formula  symmetry  functional  DD-r2SCANH minimum direct gap minus fundamental gap [eV]
YAgTe2  P-421m, No. 113  DD-r²SCANH with spin-orbit coupling  0.02
Ruddlesden-Popper Sr3Hf2O7  Cmc21, No. 36  DD-r²SCANH with spin-orbit coupling  0.00
SiSe  Cmc21  DD-r²SCANH with spin-orbit coupling  0.08
Na2CN2  C2/m  DD-r²SCANH  0.22
Ba3Zr2O7  I4/mmm  DD-r²SCANH with spin-orbit coupling  0.14
Cd3ZnS4  P-43m  DD-r²SCANH with spin-orbit coupling  0.00
BiO(IO3)  Pca21  DD-r²SCANH with spin-orbit coupling  0.25
chalcopyrite CuGaS2  I-42d  DD-r²SCANH with spin-orbit coupling  0.00